Simulation summary

- the gas-phase reaction TiCp(NMe2)3 → TiCpH(NMe2)2 + MeN=CH2: transition-state theory on CCSD(T)//PBE0-D3(BJ) (remark: not checked against measurements) lg(k∞/s⁻¹) at T = 200 °C -11.3, lg(k∞/s⁻¹) at T = 300 °C -7.1, lg(k∞/s⁻¹) at T = 400 °C -4.2
- Ti(CH3CH(CH3)O)4 adsorbed on Si-terminated C54-TiSi2(111): rev-vdW-DF2 shortest Ti-Si distance (adsorbate Ti, surface Si) 2.87 Å, shortest Ti(adsorbate)–Ti(surface) bond length 2.97 Å, shortest O-Si distance (adsorbate O, surface Si) 1.74 Å, longest intra-adsorbate C-C bond length 1.53 Å, longest titanium-oxygen bond length in the adsorbate 2.15 Å, longest carbon-oxygen bond length in the adsorbate 1.47 Å
- Mo(110) with no preadsorbed species, band of the C-C stretch of CH3 bonded to C (mixed with the rock of CH3 bonded to C; skeletal bend at S bonded to C and three Mo; one mode per cell) at the reacting site after the step EtSH → SEt* + H* (EtSH dissociates at a bond to H), 1.1 nm² per periodic cell: DFT-PBEsol (remark: such values missed their lab check in r2SCAN+rVV10; the product may have lower forms) harmonic wavenumber 1043 1/cm
- MoOBr4(ad) → MoBr4(ad) + O(ad) on β-Mo2N(001) (Mo/N-terminated): optB88-vdW//rev-vdW-DF2 (remark: the same calculation in rev-vdW-DF2 missed its lab check; the path may rise further; a much lower path may exist; only an estimate, as no saddle converged; further bonds break past the saddle) energy barrier for the surface reaction from the adsorbed initial state 1.40 eV, transition-state energy referenced to the vapour-phase reactant -5.08 eV
- amorphous InGaZnO4, metal atom (of those within 4 Å) whose 1s level changes most at an O vacancy (charge +2): LAK ΔSCF on r2SCAN geometries (remark: not checked against measurements; a learned potential made the glass; without the cell's charged background, about 0.2 eV higher per unit of positive charge; some sites include a lasting rearrangement of the glass) Zn 2p core-level shift (CLS) averaged over the 20 sites with 4 O as bonded neighbours and referenced to the mean Zn binding energy in the defect-free film 0.36 eV
- native cobalt oxide, modelled as wurtzite CoO(0001) with 5.7 bridging OH/nm², reaction [C6H6N]* + Ru(EtCp)2 → EtCp* + [C6H6N]Ru(EtCp) (Ru(EtCp)2 = bis(ethylcyclopentadienyl)ruthenium) at a full inhibitor layer of aniline (bound by aniline + OH* → C6H6N* + H2O; 3.6 per nm²), less one molecule per cell,, 1.40 nm² slab cell, gas phase at 10 Pa: transition-state theory on r2SCAN+rVV10 (remark: not checked against measurements; from a constrained structure, not a true saddle; with estimated vibrations) log10 of the frequency factor for reaction of the adsorbed molecule in s⁻¹ at 250 °C 12.4, log10 of the rate constant from the adsorbed state in s⁻¹ at 250 °C -18.0
- alpha-Ga2O3, substitutional Ti on the Ga site, q = +1: DFT-HSE06 on-site IFC of Ti (softest axis) 22.0 eV/Å², on-site IFC of Ti (intermediate axis) 25.5 eV/Å², maximum principal value of the onsite force-constant tensor Φ_ii of the titanium atom 25.5 eV/Å²
- L12 ScIr3 [Pm-3m], r2SCAN structure: r2SCAN + Boltzmann transport with a constant mean free path (remark: this method missed its lab check) Hall carrier concentration n_H at 295 K (from the magnitude of the mean R_H) 12.3 ×10²² cm⁻³, 295 K Hall mobility per nm of MFP 0.810 cm2/V·s
- anatase (TiO2), substitutional Ag on the Ti site: DD-RSH-CAM highest thermodynamically stable charge state 3 e, lowest stable defect charge state -3 e
- amorphous In-Ga-Zn-O (In:Ga:Zn = 3:1:1), In atom (bonded to 5 O; 3.31 Å from the defect) at an O vacancy (charge 0; the missing O was bonded to 2 In and 1 Zn; nearest metals In at 1.7 Å, Zn at 1.8 Å, In at 1.9 Å, In at 3.3 Å and Zn at 3.3 Å): DFT-r2SCAN (remark: such values missed their lab check, which had only other elements; a learned potential made the glass; it may ionize in a larger cell; includes a lasting rearrangement of the glass) ¹¹⁵In C_Q 87 MHz, asymmetry parameter η of the electric field gradient tensor 0.79
- a-Zn2SiO4, reaction Si-O + HF → Si-F + H-O of one molecule with one Si-O bond, reaction at Si in 4-fold O coordination, cleaving a representative 1.63 Å bond to O that is linked to 1 Si and 2 Zn at 122° and 129° to the cleaved bond: r2SCAN on r2SCAN+rVV10 geometries (remark: barely checked against measurements; a learned potential made the glass; other bonds change too; probably about 0.2 eV too low, to judge by coupled cluster on molecules; the search is unsure in glasses with a metal; the molecule is no longer intact at the start; a higher saddle may lie on the way) E_a (from the molecule's lowest state next to the bond) 0.10 eV
- In3AlAs4 (indium aluminum arsenide) [P-43m, #215], substitutional P on the Al site, atomically ordered alloy, each species in equilibrium with its pure elemental phase: r2SCAN+rVV10 with HSE06 band edges (remark: not checked against measurements) midgap formation energy 2.69 eV, energetically most favorable charge state, Fermi level halfway between VBM and CBM 2 e
- gas-phase dissociation MeC≡CMe → CH3CC + CH3, parent molecule: 2-butyne: ωB97M-V//ωB97X-D3(BJ) (remark: not checked against measurements) bond strength (BDE, 0 K) 5.54 eV
- Ru (0001), bare, reaction Mo(MeCp)(CO)2(NO) → Mo(MeCp)(CO)2* + NO* (Mo(MeCp)(CO)2(NO) = dicarbonyl(methylcyclopentadienyl)(nitrosyl)molybdenum), in-plane cell area 1.01 nm²: r2SCAN+rVV10 d_TS(Mo–N) of the bond cleaved in the reaction 2.64 Å, minimum possible magnitude of the transition state's imaginary frequency 267 1/cm
- gaseous RhCl2Br⁻, quartet, anion of: bromodichlororhodium: ωB97X-D3(BJ) (remark: a ground state's spin is unsure) harmonic wave number ν̃ of vibration 1 of 6 in order of increasing energy 60 1/cm, harmonic wave number ν̃ of vibration 2 of 6 in order of increasing energy 72 1/cm, harmonic wave number ν̃ of vibration 3 of 6 in order of increasing energy 77 1/cm, harmonic wave number ν̃ of vibration 4 of 6 in order of increasing energy 222 1/cm, harmonic wave number ν̃ of vibration 5 of 6 in order of increasing energy 307 1/cm, harmonic wave number ν̃ of vibration 6 of 6 in order of increasing energy 321 1/cm
- (2×1)-reconstructed Si(100) surface with each dimer atom capped by a single H, band of the N-C stretch of CH2 bonded to C and N (mixed with the N-C stretch of CH3 bonded to N; skeletal bend at Hf bonded to three N and Si; the higher in wavenumber of 2 such; 3 modes per cell) at the reacting site after the step Si-H* + Hf(NEtMe)4 → Si-Hf(NEtMe)3* + HNEtMe, 1.2 nm² per periodic cell: rev-vdW-DF2 (remark: the product may have lower forms) intensity-weighted band center in the harmonic approximation 1154 1/cm
- Bi at the fcc Au Σ5 (310)[001] symmetric tilt GB, substitutional at an Au site 1.3 Å from the GB plane, one solute per 0.54 nm²: DFT-r2SCAN (remark: this method missed its lab check) segregation energy from substitutional solution in bulk gold (negative when the solute is bound) -0.61 eV
- electron-induced dipolar dissociation of gaseous TaO(OH) into O⁻ and Ta(OH)⁺: PBE0-D3(BJ)//ωB97X-D3(BJ) (remark: not checked against measurements; a ground state's spin is unsure) thermochemical threshold at 0 K 13.39 eV
- one Cr atom on free-standing monolayer 1H-MoS2 with a vacancy of one Mo and three of its S neighbours (cut from the upper face): rev-vdW-DF2 on r2SCAN+rVV10 geometries (remark: the same calculation in r2SCAN+rVV10 missed its lab check) binding energy at the most stable site, relative to the free atom (positive = bound) 4.88 eV, ΔE_TS for atom permeation, referenced to the gas-phase atom -4.75 eV, most favorable site energy, adatom on the perfect sheet as reference -3.50 eV, energy of the penetration transition state referenced to the adatom on the pristine sheet -3.37 eV
- Cu (111), bare, reaction Ru(EtCp)2 → C14H17Ru* + H* (by C-H scission; Ru(EtCp)2 = bis(ethylcyclopentadienyl)ruthenium) at a full inhibitor layer of hexafluoroacetylacetone (enol) (bound by Hhfac → C5HO2F6* + ½ H2; 2.7 per nm²), less one molecule per cell,, 1.48 nm² slab cell, gas phase at 10 Pa: transition-state theory on rev-vdW-DF2//r2SCAN+rVV10 (remark: not checked against measurements; an unconfirmed saddle; assumes that the H is carried off; the inhibitors move aside, over an unknown barrier; with estimated vibrations) log10 of net reaction events per site per second at 150 °C, disregarding competing reactions -7.5, log10 of net reaction events per site per second at 250 °C, disregarding competing reactions -6.2, log10 of net reaction events per site per second at 350 °C, disregarding competing reactions -5.2
- D024 ZrPt3, structure optimized with r2SCAN: LAK + Boltzmann transport with a constant relaxation time (remark: the same calculation in r2SCAN missed its lab check on Hall coefficients for a constant mean free path; a component's sign depends on the scattering that is assumed; so anisotropic that a polycrystal's value can lie far from the mean) ordinary low-field Hall coefficient R_H for B ∥ a at 295 K (negative for electrons) 18.8 ×10⁻¹⁰ m³/C, initial slope dρ_H/dB of the ordinary Hall resistivity at 295 K for B ∥ c (negative if electron-like) 62.1 ×10⁻¹⁰ m³/C, orientationally averaged weak-field ordinary Hall coefficient at 295 K 33.2 ×10⁻¹⁰ m³/C
- dissociative (e,2e) reaction of gas-phase SiCl3(OCH2CF3) leading to atomic Cl and rearranged SiCl2(OCH2CF3)⁺: B2GP-PLYP-D3(BJ)//ωB97X-D3(BJ) (remark: not checked against measurements) thermochemical threshold at 0 K 11.37 eV
- bimolecular oxidative-addition reaction between Ru(C6H6)(g) and HI(g) producing RuH(C6H6)I(g): r2SCAN-D4//ωB97X-D3(BJ) (ωB97X-V for some structures) (remark: the same calculation in ωB97M-V missed its lab check on transition metals' reaction enthalpies) reaction enthalpy ΔH_r (298 K) -283.7 kJ mol⁻¹
- amorphous In-Ga-Zn oxide (In:Ga:Zn = 3:2:1), O atom (bonded to 2 In and 2 Ga; 3.69 Å from the defect) at an O vacancy holding one H (charge +1; as H on metal; the missing O was bonded to 3 In and 1 Ga; nearest metals In at 1.9 Å, In at 2.2 Å, In at 2.6 Å, Ga at 2.7 Å and In at 3.8 Å): DFT-r2SCAN (remark: such values missed their lab check; a learned potential made the glass) C_Q(¹⁷O) 2.35 MHz, asymmetry parameter η of the electric field gradient tensor 0.77